Calculated properties

PW91 run on HfO2 (P42/nmc) finished: E − E(P21/c) = 53.89 meV per atom